1. BaAgP in P63/mmc: AMSET without the carriers' screening of phonons (r2SCAN's bands fitted to HSE06's, with spin-orbit coupling) AMSET electron drift mobility at T = 600 K 20 cm2/V·s, AMSET power factor at 600 K and optimal electron doping 16.2 μW/(cm K²), AMSET-predicted Seebeck coefficient α at 600 K for 10¹⁹ cm⁻³ electron doping -405 μV K⁻¹, zT_max (n-type, 600 K, assumed κ_lat) 0.59, electron drift mobility along the second-best axis at T = 600 K from AMSET 25 cm2/V·s, polar optical phonon scattering rate of electrons in the pure crystal at 600 K 147.2 per ps
2. GaOF in Pmn21: AMSET without the carriers' screening of phonons (r2SCAN's bands fitted to HSE06's, with spin-orbit coupling) AMSET electron drift mobility at T = 600 K 14 cm2/V·s, AMSET power factor at 600 K and optimal electron doping 1.3 μW/(cm K²), AMSET-predicted Seebeck coefficient α at 600 K for 10¹⁹ cm⁻³ electron doping -227 μV K⁻¹, zT_max (n-type, 600 K, assumed κ_lat) 0.07, electron drift mobility along the second-best axis at T = 600 K from AMSET 14 cm2/V·s, polar optical phonon scattering rate of electrons in the pure crystal at 600 K 318.1 per ps
3. Tl2Hg3Te4 in C2/c: AMSET without the carriers' screening of phonons (r2SCAN's bands fitted to HSE06's, with spin-orbit coupling) AMSET electron drift mobility at T = 600 K 24 cm2/V·s, AMSET power factor at 600 K and optimal electron doping 15.5 μW/(cm K²), AMSET-predicted Seebeck coefficient α at 600 K for 10¹⁹ cm⁻³ electron doping -389 μV K⁻¹, zT_max (n-type, 600 K, assumed κ_lat) 0.63, electron drift mobility along the second-best axis at T = 600 K from AMSET 27 cm2/V·s, polar optical phonon scattering rate of electrons in the pure crystal at 600 K 158.3 per ps
4. rhombohedral Bi2TeS2 in R-3m: AMSET without the carriers' screening of phonons (r2SCAN's bands fitted to HSE06's, with spin-orbit coupling) AMSET electron drift mobility at T = 600 K 106 cm2/V·s, AMSET power factor at 600 K and optimal electron doping 4.5 μW/(cm K²), AMSET-predicted Seebeck coefficient α at 600 K for 10¹⁹ cm⁻³ electron doping -181 μV K⁻¹, zT_max (n-type, 600 K, assumed κ_lat) 0.23, electron drift mobility along the second-best axis at T = 600 K from AMSET 151 cm2/V·s, polar optical phonon scattering rate of electrons in the pure crystal at 600 K 93.4 per ps
5. rhombohedral Bi4Te3S3 in R3m: AMSET without the carriers' screening of phonons (r2SCAN's bands fitted to HSE06's, with spin-orbit coupling) AMSET electron drift mobility at T = 600 K 22 cm2/V·s, AMSET power factor at 600 K and optimal electron doping 2.3 μW/(cm K²), AMSET-predicted Seebeck coefficient α at 600 K for 10¹⁹ cm⁻³ electron doping -39 μV K⁻¹, zT_max (n-type, 600 K, assumed κ_lat) 0.10, electron drift mobility along the second-best axis at T = 600 K from AMSET 31 cm2/V·s, polar optical phonon scattering rate of electrons in the pure crystal at 600 K 156.5 per ps
6. trigonal HfSe2 (hafnium diselenide) in P-3m1, temperature: 600, bands: hse06, carriers: electrons, doping: 19: AMSET without the carriers' screening of phonons (r2SCAN's bands fitted to HSE06's, with spin-orbit coupling) AMSET electron drift mobility at T = 600 K 15 cm2/V·s, electron drift mobility along the second-best axis at T = 600 K from AMSET 21 cm2/V·s, Fröhlich scattering fraction for electrons in the impurity-free crystal at 600 K 96 %, polar optical phonon scattering rate of electrons in the pure crystal at 600 K 227.9 per ps, μn from AMSET at 600 K and 10¹⁹ electrons/cm³ 14 cm2/V·s, AMSET n-type conductivity at 600 K for n = 10¹⁹ cm⁻³ 23 S/cm
7. chalcopyrite CuGaS2 in I-42d, temperature: 600, bands: hse06, carriers: electrons, doping: 19: AMSET without the carriers' screening of phonons (r2SCAN's bands fitted to HSE06's, with spin-orbit coupling) AMSET electron drift mobility at T = 600 K 156 cm2/V·s, electron drift mobility along the second-best axis at T = 600 K from AMSET 152 cm2/V·s, Fröhlich scattering fraction for electrons in the impurity-free crystal at 600 K 92 %, polar optical phonon scattering rate of electrons in the pure crystal at 600 K 46.2 per ps, μn from AMSET at 600 K and 10¹⁹ electrons/cm³ 101 cm2/V·s, AMSET n-type conductivity at 600 K for n = 10¹⁹ cm⁻³ 162 S/cm
8. monoclinic CsSbS2 in P21/c: AMSET without the carriers' screening of phonons (r2SCAN's bands fitted to HSE06's, with spin-orbit coupling) AMSET electron drift mobility at T = 600 K 4 cm2/V·s, AMSET power factor at 600 K and optimal electron doping 2.9 μW/(cm K²), AMSET-predicted Seebeck coefficient α at 600 K for 10¹⁹ cm⁻³ electron doping -412 μV K⁻¹, zT_max (n-type, 600 K, assumed κ_lat) 0.16, electron drift mobility along the second-best axis at T = 600 K from AMSET 1 cm2/V·s, polar optical phonon scattering rate of electrons in the pure crystal at 600 K 643.7 per ps
9. monoclinic Bi2AsS2 in C2/m: AMSET without the carriers' screening of phonons (r2SCAN's bands fitted to HSE06's, with spin-orbit coupling) AMSET electron drift mobility at T = 600 K 42 cm2/V·s, AMSET power factor at 600 K and optimal electron doping 11.1 μW/(cm K²), AMSET-predicted Seebeck coefficient α at 600 K for 10¹⁹ cm⁻³ electron doping -148 μV K⁻¹, zT_max (n-type, 600 K, assumed κ_lat) 0.39, electron drift mobility along the second-best axis at T = 600 K from AMSET 26 cm2/V·s, polar optical phonon scattering rate of electrons in the pure crystal at 600 K 105.8 per ps
10. monoclinic SrGeSe2 in P21/c, temperature: 600, bands: hse06, carriers: electrons, doping: 19: AMSET without the carriers' screening of phonons (r2SCAN's bands fitted to HSE06's, with spin-orbit coupling) AMSET electron drift mobility at T = 600 K 9 cm2/V·s, electron drift mobility along the second-best axis at T = 600 K from AMSET 7 cm2/V·s, Fröhlich scattering fraction for electrons in the impurity-free crystal at 600 K 94 %, polar optical phonon scattering rate of electrons in the pure crystal at 600 K 265.3 per ps, μn from AMSET at 600 K and 10¹⁹ electrons/cm³ 9 cm2/V·s, AMSET n-type conductivity at 600 K for n = 10¹⁹ cm⁻³ 14 S/cm
11. orthorhombic barium zinc arsenide (Ba2ZnAs2) in Ibam: AMSET without the carriers' screening of phonons (r2SCAN's bands fitted to HSE06's, with spin-orbit coupling) AMSET electron drift mobility at T = 600 K 13 cm2/V·s, AMSET power factor at 600 K and optimal electron doping 11.9 μW/(cm K²), AMSET-predicted Seebeck coefficient α at 600 K for 10¹⁹ cm⁻³ electron doping -345 μV K⁻¹, zT_max (n-type, 600 K, assumed κ_lat) 0.29, electron drift mobility along the second-best axis at T = 600 K from AMSET 13 cm2/V·s, polar optical phonon scattering rate of electrons in the pure crystal at 600 K 218.4 per ps
12. cubic mercury cadmium telluride (HgCd7Te8) in F-43m: AMSET without the carriers' screening of phonons (r2SCAN's bands fitted to HSE06's, with spin-orbit coupling) AMSET electron drift mobility at T = 600 K 262 cm2/V·s, AMSET power factor at 600 K and optimal electron doping 4.0 μW/(cm K²), AMSET-predicted Seebeck coefficient α at 600 K for 10¹⁹ cm⁻³ electron doping -117 μV K⁻¹, zT_max (n-type, 600 K, assumed κ_lat) 0.21, electron drift mobility along the second-best axis at T = 600 K from AMSET 262 cm2/V·s, polar optical phonon scattering rate of electrons in the pure crystal at 600 K 61.6 per ps
13. AgCd2AlSe4 in I-42m: AMSET without the carriers' screening of phonons (r2SCAN's bands fitted to HSE06's, with spin-orbit coupling) AMSET electron drift mobility at T = 600 K 119 cm2/V·s, AMSET power factor at 600 K and optimal electron doping 4.0 μW/(cm K²), AMSET-predicted Seebeck coefficient α at 600 K for 10¹⁹ cm⁻³ electron doping -163 μV K⁻¹, zT_max (n-type, 600 K, assumed κ_lat) 0.20, electron drift mobility along the second-best axis at T = 600 K from AMSET 116 cm2/V·s, polar optical phonon scattering rate of electrons in the pure crystal at 600 K 86.9 per ps
14. trigonal magnesium zinc sulfide (MgZn4S5) in P3m1: AMSET without the carriers' screening of phonons (r2SCAN's bands fitted to HSE06's, with spin-orbit coupling) AMSET electron drift mobility at T = 600 K 64 cm2/V·s, AMSET power factor at 600 K and optimal electron doping 2.7 μW/(cm K²), AMSET-predicted Seebeck coefficient α at 600 K for 10¹⁹ cm⁻³ electron doping -187 μV K⁻¹, zT_max (n-type, 600 K, assumed κ_lat) 0.14, electron drift mobility along the second-best axis at T = 600 K from AMSET 70 cm2/V·s, polar optical phonon scattering rate of electrons in the pure crystal at 600 K 103.9 per ps
15. monoclinic MgAg2SiSe3S in Cm: AMSET without the carriers' screening of phonons (r2SCAN's bands fitted to HSE06's, with spin-orbit coupling) AMSET electron drift mobility at T = 600 K 87 cm2/V·s, AMSET power factor at 600 K and optimal electron doping 4.3 μW/(cm K²), AMSET-predicted Seebeck coefficient α at 600 K for 10¹⁹ cm⁻³ electron doping -194 μV K⁻¹, zT_max (n-type, 600 K, assumed κ_lat) 0.22, electron drift mobility along the second-best axis at T = 600 K from AMSET 86 cm2/V·s, polar optical phonon scattering rate of electrons in the pure crystal at 600 K 86.5 per ps
16. Ag2CdSnS4 in Pmn21: AMSET without the carriers' screening of phonons (r2SCAN's bands fitted to HSE06's, with spin-orbit coupling) AMSET electron drift mobility at T = 600 K 99 cm2/V·s, AMSET power factor at 600 K and optimal electron doping 4.1 μW/(cm K²), AMSET-predicted Seebeck coefficient α at 600 K for 10¹⁹ cm⁻³ electron doping -181 μV K⁻¹, zT_max (n-type, 600 K, assumed κ_lat) 0.21, electron drift mobility along the second-best axis at T = 600 K from AMSET 98 cm2/V·s, polar optical phonon scattering rate of electrons in the pure crystal at 600 K 83.4 per ps
17. tetragonal Ga2SiTe in P-4m2, temperature: 600, bands: hse06, carriers: electrons, doping: 19: AMSET without the carriers' screening of phonons (r2SCAN's bands fitted to HSE06's, with spin-orbit coupling) AMSET electron drift mobility at T = 600 K 164 cm2/V·s, electron drift mobility along the second-best axis at T = 600 K from AMSET 130 cm2/V·s, Fröhlich scattering fraction for electrons in the impurity-free crystal at 600 K 93 %, polar optical phonon scattering rate of electrons in the pure crystal at 600 K 27.8 per ps, μn from AMSET at 600 K and 10¹⁹ electrons/cm³ 118 cm2/V·s, AMSET n-type conductivity at 600 K for n = 10¹⁹ cm⁻³ 188 S/cm
18. Bi3InSe6 in R3m: AMSET without the carriers' screening of phonons (r2SCAN's bands fitted to HSE06's, with spin-orbit coupling) AMSET electron drift mobility at T = 600 K 95 cm2/V·s, AMSET power factor at 600 K and optimal electron doping 3.2 μW/(cm K²), AMSET-predicted Seebeck coefficient α at 600 K for 10¹⁹ cm⁻³ electron doping -144 μV K⁻¹, zT_max (n-type, 600 K, assumed κ_lat) 0.15, electron drift mobility along the second-best axis at T = 600 K from AMSET 124 cm2/V·s, polar optical phonon scattering rate of electrons in the pure crystal at 600 K 98.2 per ps
19. monoclinic Zn2TeS in Cm: AMSET without the carriers' screening of phonons (r2SCAN's bands fitted to HSE06's, with spin-orbit coupling) AMSET electron drift mobility at T = 600 K 124 cm2/V·s, AMSET power factor at 600 K and optimal electron doping 4.5 μW/(cm K²), AMSET-predicted Seebeck coefficient α at 600 K for 10¹⁹ cm⁻³ electron doping -171 μV K⁻¹, zT_max (n-type, 600 K, assumed κ_lat) 0.22, electron drift mobility along the second-best axis at T = 600 K from AMSET 124 cm2/V·s, polar optical phonon scattering rate of electrons in the pure crystal at 600 K 75.6 per ps
20. rhombohedral Cd2TeSe in R3m: AMSET without the carriers' screening of phonons (r2SCAN's bands fitted to HSE06's, with spin-orbit coupling) AMSET electron drift mobility at T = 600 K 184 cm2/V·s, AMSET power factor at 600 K and optimal electron doping 4.0 μW/(cm K²), AMSET-predicted Seebeck coefficient α at 600 K for 10¹⁹ cm⁻³ electron doping -135 μV K⁻¹, zT_max (n-type, 600 K, assumed κ_lat) 0.20, electron drift mobility along the second-best axis at T = 600 K from AMSET 187 cm2/V·s, polar optical phonon scattering rate of electrons in the pure crystal at 600 K 74.7 per ps
21. orthorhombic zinc beryllium sulfide (ZnBe2S3) in Fdd2: AMSET without the carriers' screening of phonons (r2SCAN's bands fitted to HSE06's, with spin-orbit coupling) AMSET electron drift mobility at T = 600 K 46 cm2/V·s, AMSET power factor at 600 K and optimal electron doping 13.5 μW/(cm K²), AMSET-predicted Seebeck coefficient α at 600 K for 10¹⁹ cm⁻³ electron doping -317 μV K⁻¹, zT_max (n-type, 600 K, assumed κ_lat) 0.44, electron drift mobility along the second-best axis at T = 600 K from AMSET 52 cm2/V·s, polar optical phonon scattering rate of electrons in the pure crystal at 600 K 91.5 per ps
22. In3AsSe3 in Cm: AMSET without the carriers' screening of phonons (r2SCAN's bands fitted to HSE06's, with spin-orbit coupling) AMSET electron drift mobility at T = 600 K 131 cm2/V·s, AMSET power factor at 600 K and optimal electron doping 3.7 μW/(cm K²), AMSET-predicted Seebeck coefficient α at 600 K for 10¹⁹ cm⁻³ electron doping -145 μV K⁻¹, zT_max (n-type, 600 K, assumed κ_lat) 0.18, electron drift mobility along the second-best axis at T = 600 K from AMSET 138 cm2/V·s, polar optical phonon scattering rate of electrons in the pure crystal at 600 K 96.3 per ps
23. orthorhombic lithium gallium selenide: AMSET without the carriers' screening of phonons (r2SCAN's bands fitted to HSE06's, with spin-orbit coupling) AMSET electron drift mobility at T = 600 K 44 cm2/V·s, AMSET power factor at 600 K and optimal electron doping 2.8 μW/(cm K²), AMSET-predicted Seebeck coefficient α at 600 K for 10¹⁹ cm⁻³ electron doping -223 μV K⁻¹, zT_max (n-type, 600 K, assumed κ_lat) 0.15, electron drift mobility along the second-best axis at T = 600 K from AMSET 45 cm2/V·s, polar optical phonon scattering rate of electrons in the pure crystal at 600 K 115.8 per ps
24. CdZn2O3 in Cc: AMSET without the carriers' screening of phonons (r2SCAN's bands fitted to HSE06's, with spin-orbit coupling) AMSET electron drift mobility at T = 600 K 72 cm2/V·s, AMSET power factor at 600 K and optimal electron doping 3.4 μW/(cm K²), AMSET-predicted Seebeck coefficient α at 600 K for 10¹⁹ cm⁻³ electron doping -186 μV K⁻¹, zT_max (n-type, 600 K, assumed κ_lat) 0.17, electron drift mobility along the second-best axis at T = 600 K from AMSET 71 cm2/V·s, polar optical phonon scattering rate of electrons in the pure crystal at 600 K 89.7 per ps